Simulation summary

## Ir(C2H4)2Cp adsorbed on Ir(111) precovered with 5.6 CO per nm², 1.61 nm² cell
RPBE//rev-vdW-DF2 results
remark: the same calculation in rev-vdW-DF2 missed its lab check on clean surfaces
formation energy (against Ir(C2H4)2Cp(g)): 0.78 eV
change in adsorption energy from the clean surface (positive if weaker): 0.45 eV

## reaction Al(hfac)(CH3)2* → Al(CH3)2* + hfac* on Al/Cu-terminated θ-CuAl2(101), hfac: hexafluoroacetylacetonate
optB88-vdW//rev-vdW-DF2 results
remark: this method puts whole depositions too far uphill; the surface itself rearranges
reaction energy (each species adsorbed separately): 0.73 eV

## amorphous In-Ga oxide (In:Ga = 1:1), In atom (bonded to 7 O; to 6 O without the defect; 3.84 Å from the defect) at an O vacancy (charge +2; the missing O was bonded to 3 In and 1 Ga; nearest metals In at 2.0 Å, In at 2.1 Å, Ga at 2.3 Å, In at 2.5 Å and Ga at 3.3 Å)
HSE06 on r2SCAN geometries results
remark: such values missed their lab check, which had only other elements; a learned potential made the glass
quadrupole coupling C_Q of ¹¹⁵In: -201 MHz

## N$_2$O adsorbate on the clean (111) surface of palladium, molecular adsorption, coverage 0.95 nm⁻²
r2SCAN+rVV10 results
remark: this method missed its lab check
adsorption energy (negative if bound): -0.41 eV